CuPdCl$_4$ (P-1, no. 2) by r2SCAN+rVV10 => V/N 22.1 Å^3/atom
La2MgGaSe5 (Cmc21) by r2SCAN+rVV10 => V/N 24.5 Å^3/atom
Rb$_3$Sr(PO$_4$)$_2$ (C2/m, no. 12) by HSE06 => theoretical minimum direct band gap 1.17 eV
Cs$_2$Zn$_3$I$_8$ (Cm, no. 8) by r2SCAN+rVV10 => average Bader charge of Cs 0.84 e, average Bader charge of Zn 0.80 e, average Bader charge of I -0.51 e
Cs2KNpCl6 (R-3m) by r2SCAN+U => convex hull distance ΔE$_{hull}$ 22 meV/atom, ρ 3.37 g/cc
BaLaNi$_2$ (Amm2, no. 38) by r2SCAN => CIELAB lightness 77, CIELAB red-green coordinate a* 0.00, colour coordinate b* -1, C* (CIELAB color) 1
SrPtCuGa$_5$ (Imm2, no. 44) by r2SCAN => closest Cu–Ga contact distance 2.33 Å, closest Pt–Ga contact distance 2.43 Å, closest Sr–Cu contact distance 3.25 Å
Li$_2$InVF$_6$ (P1, no. 1) by r2SCAN+U => convex hull distance ΔE$_{hull}$ 72 meV/atom, ρ 3.49 g/cc
Ca$_4$PtAg$_3$ (Pm, no. 6) by r2SCAN => elastic constant C$_{44}$ 27.2 GPa, elastic constant C$_{55}$ 18.6 GPa, elastic constant C$_{66}$ 27.4 GPa, elastic constant C$_{15}$ 0.1 GPa, elastic constant C$_{25}$ 1.0 GPa, elastic constant C$_{35}$ -1.5 GPa
CaMg2Pd3 (P4/mmm) by r2SCAN => DOS(E$_F$) 0.36 per eV per atom
TlMoBr$_5$ (P-1, no. 2) by r2SCAN+U+rVV10 => magnetic polarization J 0.11 T
KZrPS$_5$ (C2/m, no. 12) by r2SCAN+rVV10 => formation energy -1.19 eV per atom
LiEuSb (Pnma, no. 62) by r2SCAN+rVV10 => N_5d(E$_F$) of Eu in states/(eV·Eu atom) 0.13, N_4f(E$_F$) of Eu in states/(eV·Eu atom) 0.26, N_5s(E$_F$) of Sb in states/(eV·Sb atom) 0.001, N_5p(E$_F$) of Sb in states/(eV·Sb atom) 0.035
Na$_3$CdIn$_3$Cl$_8$ (R-3m, no. 166) by r2SCAN + SOC => VB spin splitting 0.00 meV, valence-band spin-splitting strength α$_v$ 0.00 eV Å, conduction-band spin splitting Δ$_c$ 0.00 meV, SOC-induced spin-splitting parameter α (conduction band) 0.00 eV Å
ZnSnSi$_4$O$_{10}$ (P4/ncc, no. 130) by HSE06 => theoretical E$_g$ 4.18 eV
Ce$_2$UNpN$_6$ (P2$_1$/c, no. 14) by r2SCAN => N_5d(E$_F$) of Ce in states/(eV·Ce atom) 0.038, N_4f(E$_F$) of Ce in states/(eV·Ce atom) 0.77, N_6d(E$_F$) of U in states/(eV·U atom) 0.019, N_5f(E$_F$) of U in states/(eV·U atom) 0.67, N_6d(E$_F$) of Np in states/(eV·Np atom) 0.012, N_5f(E$_F$) of Np in states/(eV·Np atom) 0.25